alpha-Al2O3, cobalt-on-aluminum substitution (Co_Al), charge -2, spin 1, about C3 symmetry, nucleus: Al with 6 O at 1.77 to 2.02 Å, 3.18 Å from the atom with the most spin, mean of 3 alike | r²SCAN on HSE06 geometries (remark: the isotropic part lacks core polarization) | isotropic hyperfine parameter a for ²⁷Al -0.61 MHz | ²⁷Al dipolar hyperfine coupling b (A_∥ = a_iso + 2b) 0.61 MHz
wurtzite AlN (space group P6_3mc), defect pair of a germanium-on-aluminum substitution and a magnesium-on-aluminum substitution (Ge_Al–Mg_Al), charge +1, spin 1/2, about Cs symmetry, nucleus: Al with 4 N at 1.89 Å, 2.86 Å from the atom with the most spin | r²SCAN on HSE06 geometries (remark: the isotropic part lacks core polarization) | isotropic hyperfine parameter a for ²⁷Al 6.75 MHz | ²⁷Al dipolar hyperfine coupling b (A_∥ = a_iso + 2b) 0.38 MHz